r2SCAN gives Y3CuO5 (P21/m) a calculated least direct gap of 2.78 eV.
HSE06 predicts that BaMnO₂ (No. 122) has a calculated least direct gap of 3.52 eV.
r2SCAN+U gives CrTiO4 (Pna21) a calculated least direct gap of 0.53 eV.
HSE06 predicts that KGe₂N₃ (No. 36) has a calculated least direct gap of 3.25 eV and a calculated band gap with spin-orbit coupling of 3.25 eV.
HSE06+D3 gives IrV₂O₇ (No. 205) a calculated least direct gap of 0.94 eV and a density of 4.38 g/cm³.
HSE06 gives RbKAgO(NO3) (Pca21) a calculated least direct gap of 2.16 eV.
HSE06 gives Ca₂AlVO₆ (No. 14) a calculated least direct gap of 3.03 eV.
HSE06 gives BC₆N (No. 160) a calculated least direct gap of 6.67 eV.
HSE06 predicts that rocksalt BaTe (No. 225) has a calculated least direct gap of 2.72 eV.
HSE06 gives KTlBiF₆ (No. 47) a calculated least direct gap of 3.22 eV and a calculated band gap with spin-orbit coupling of 2.70 eV.
r2SCAN gives AlSi₃N₅ (No. 11) a calculated least direct gap of 3.92 eV.
r2SCAN gives NbVO₅ (No. 8) a calculated least direct gap of 2.34 eV.